Calculated properties

* Mg3TaNb2N6 (C2/m): TM (remark: doubtful: it includes the strain energy of another functional's geometry) energy of mixing from MgTaN2 and MgNbN2 in the R-3m structure -4.131 meV/atom